Q: What does r2SCAN+rVV10 give for Fm-3m SrS(100) on R-3m CaCN2(11-20)?
A: The work of separation (WoS) is 0.613 J m⁻², the minimum interfacial distance is 2.75 Å and the interface dipole is 0.615 eV.

Task: estimate the r2SCAN+rVV10 result for monolayer MoSSe (Se side down) on NbSe2.
Answer: rigid work of separation 0.310 J m⁻², vertical distance between the monolayer and the surface 3.42 Å, WF of the contact 5.76 eV and VL shift on addition of the two-dimensional layer 0.359 eV

Task: estimate the r²SCAN result for Ca<sub>3</sub>CdHf<sub>4</sub>O<sub>12</sub> (space group #146).
Answer: volume per atom 13 A^3/atom

Q: What does r2SCAN+rVV10 with HSE06 band edges give for NbAu<sub>2</sub> (11-20) deposited on Ba<sub>2</sub>ZrO<sub>4</sub> (001) (remark: this method failed a lab check: a barrier's change between two metals on one substrate)?
A: The Schottky barrier Φ<sub>n</sub> is 0.772 eV and the Schottky barrier Φ<sub>p</sub> is 3.84 eV.